We ran RPBE//rev-vdW-DF2 on the reaction Rh(MeCp)(chd)* → Rh(cyclo[C(CH2)CHCHCHCH])(chd)* + H* on Rh(211) precovered with 7.9 O per nm² (1.78 nm² cell, chd: 1,3-cyclohexadiene) (remark: the layer rearranges into a higher form than its reference, and a lower one may exist; it binds differently on the clean surface) and found that its energy of the transition state less that on the clean surface, both relative to the gas is 2.21 eV.
When the reaction SiH2Cl2* → SiHCl2* + H* on Si-terminated CoSi2(111) precovered with 2.7 Me-amd per nm² (1.49 nm² cell, Me-amd: N,N'-dimethylacetamidinate) is calculated with rev-vdW-DF2 (remark: this method missed its lab check on clean surfaces' barriers; the layer has a lower arrangement that the search missed; the clean surface's cell may differ in width; the clean surface's value is doubtful; it binds differently on the clean surface), the energy of the transition state less that on the clean surface, both relative to the gas is -0.61 eV.
We ran rev-vdW-DF2 on the reaction Ni(CH2CHCH2)(Cp)* → Ni(CH2CHCH)(Cp)* + H* on Si-terminated NiSi2(111) precovered with 5.2 I per nm² (1.15 nm² cell) (remark: this method missed its lab check on clean surfaces' barriers; the barrier may be too high, as the path starts above the reactants' lowest state; the barrier may be too low, as DFT didn't follow the whole path; it binds differently on the clean surface) and found that its energy of the transition state less that on the clean surface, both relative to the gas is 0.28 eV.
We ran optB88-vdW//rev-vdW-DF2 on IrF6(ads) → IrF5(ads) + F(ads) on Ir(111) at a Zn precoverage of 15.5 nm⁻² (slab cell with a surface area of 1.03 nm²) (remark: the same calculation in rev-vdW-DF2 missed its lab check on clean surfaces' barriers; it binds differently on the clean surface) and found that its energy of the transition state less that on the clean surface, both relative to the gas is -1.34 eV.
When the reaction Ti(N(CH3)2)4* → Ti(CH3NCH2)(N(CH3)2)3* + H* on Si-terminated C54-TiSi2(111) precovered with 8.8 Cl per nm² (slab cell with a surface area of 1.82 nm²) is calculated with optB88-vdW//rev-vdW-DF2 (remark: the same calculation in rev-vdW-DF2 missed its lab check on clean surfaces' barriers; the layer has a lower arrangement that the search missed; the surface itself rearranges; the layer rearranges into a higher form than its reference, and a lower one may exist; may include a further rebuilding of the surface; the clean surface was searched harder than the layer; it binds differently on the clean surface), the energy of the transition state less that on the clean surface, both relative to the gas is 1.19 eV.
We ran r2SCAN+rVV10//rev-vdW-DF2 on the reaction RuO(chd)* → Ru(chd)* + O* on Ru(10-15) precovered with 11.8 O per nm² (1.35 nm² cell, chd: 1,3-cyclohexadiene) (remark: the same calculation in rev-vdW-DF2 missed its lab check on clean surfaces' barriers; the layer rearranges into a higher form than its reference, and a lower one may exist; the search may have missed a lower arrangement of the layer; it binds differently on the clean surface) and found that its energy of the transition state less that on the clean surface, both relative to the gas is 2.84 eV.
We ran optB88-vdW//rev-vdW-DF2 on the reaction CH3CH(CH3)OH* → CH3CH(CH3)O* + H* on Mo(110) precovered with 10.7 CO per nm² (1.12 nm² cell) (remark: the same calculation in rev-vdW-DF2 missed its lab check on clean surfaces' barriers; it binds differently on the clean surface) and found that its energy of the transition state less that on the clean surface, both relative to the gas is 1.43 eV.
When the reaction Cu(P(CH3)3)(Cp)* → Cu(Cp)* + P(CH3)3* on Al-terminated θ-CuAl2(001) precovered with 3.3 (Cp) per nm² (slab cell with a surface area of 1.83 nm²) is calculated with rev-vdW-DF2 (remark: this method missed its lab check on clean surfaces' barriers; the barrier may be far too high, as the path may not begin at the reactant's lowest pose; the layer rearranges into a higher form than its reference, and a lower one may exist; the search may have missed a lower arrangement of the layer; it binds differently on the clean surface), the energy of the transition state less that on the clean surface, both relative to the gas is 2.00 eV.
When the splitting of adsorbed SiCl4 into adsorbed SiCl3 and one Cl adatom on the Si-terminated (112) face of tetragonal WSi2 precovered with chlorine at an areal density of 4.8 atoms/nm² (slab cell with a surface area of 1.24 nm²) is calculated with r2SCAN+rVV10//rev-vdW-DF2 (remark: the same calculation in rev-vdW-DF2 missed its lab check on clean surfaces' barriers; the barrier may be too high, as the path starts above the reactants' lowest state; the surface itself rearranges; the layer rearranges into a higher form than its reference, and a lower one may exist; the clean surface's value is doubtful), the energy of the transition state less that on the clean surface, both relative to the gas is 1.45 eV.
We ran rev-vdW-DF2 on SiH2I2(ads) → SiH2I(ads) + I(ads) on acac-precovered (2.6 nm⁻²) Co/Si-terminated CoSi(100) (1.56 nm² cell, acac: acetylacetonate) (remark: this method missed its lab check on clean surfaces' barriers; the clean surface's cell may differ in width) and found that its energy of the transition state less that on the clean surface, both relative to the gas is 1.55 eV.
When the reaction Si2H6* → SiH3SiH2* + H* on Ru/Si-terminated CsCl-type RuSi(110) precovered with 13.4 O per nm² (0.97 nm² cell) is calculated with RPBE//rev-vdW-DF2 (remark: the layer has a lower arrangement that the search missed; the saddle has no imaginary mode on a rigid slab; the surface itself rearranges; may include a further rebuilding of the surface; DFT didn't follow the whole path; it binds differently on the clean surface), the energy of the transition state less that on the clean surface, both relative to the gas is 2.05 eV.
We ran optB88-vdW//rev-vdW-DF2 on SiH4* → SiH3* + H* on Ni/Si-terminated NiSi(111) with 8.6 preadsorbed CO per nm² (slab cell with a surface area of 1.16 nm²) (remark: the same calculation in rev-vdW-DF2 missed its lab check on clean surfaces' barriers; the surface itself rearranges; the layer rearranges into a higher form than its reference, and a lower one may exist; the barrier may be too low, as DFT didn't follow the whole path; the clean surface's value is doubtful; it binds differently on the clean surface) and found that its energy of the transition state less that on the clean surface, both relative to the gas is 1.03 eV.
When the reaction SiH3Cl* → SiH2Cl* + H* on Si-terminated IrSi(011) (axes b < a < c) precovered with 10.2 F per nm² (1.57 nm² cell) is calculated with rev-vdW-DF2 (remark: this method missed its lab check on clean surfaces' barriers; the layer has a lower arrangement that the search missed; the saddle has no imaginary mode on a rigid slab; the surface itself rearranges; counts from the reactant's rearranged layer; the top may be too high, as its layer is in a higher form than the reactant's; the search may have missed a lower arrangement of the layer; may include a further rebuilding of the surface; DFT didn't follow the whole path; the clean surface's value is doubtful), the energy of the transition state less that on the clean surface, both relative to the gas is 0.16 eV.
When the reaction SiH3CH3* → SiH2CH3* + H* on Si-terminated Mo3Si(110) precovered with 7.4 CH3 per nm² (1.35 nm² cell) is calculated with rev-vdW-DF2 (remark: this method missed its lab check on clean surfaces' barriers; the layer has a lower arrangement that the search missed; the layer rearranges into a higher form than its reference, and a lower one may exist), the energy of the transition state less that on the clean surface, both relative to the gas is 1.06 eV.
We ran r2SCAN+rVV10//rev-vdW-DF2 on the reaction Ni(Me-amd)2* → Ni(Me-amd)* + Me-amd* on Al/Ni-terminated NiAl(110) precovered with 2.4 Me-amd per nm² (1.64 nm² cell, Me-amd: N,N'-dimethylacetamidinate) (remark: the same calculation in rev-vdW-DF2 missed its lab check on clean surfaces' barriers; the barrier may be far too high, as the path may not begin at the reactant's lowest pose; the saddle has no imaginary mode on a rigid slab; it binds differently on the clean surface) and found that its energy of the transition state less that on the clean surface, both relative to the gas is 1.64 eV.
We ran rev-vdW-DF2 on the reaction CH3* → CH2* + H* on Al-terminated Al3Ti(110) precovered with 8.6 CH3 per nm² (1.4 nm² cell) (remark: this method missed its lab check on clean surfaces' barriers; the layer has a lower arrangement that the search missed; the surface itself rearranges; the layer rearranges into a lower form than its reference; the layer is metastable; only an estimate, as no saddle converged) and found that its energy of the transition state less that on the clean surface, both relative to the gas is 1.03 eV.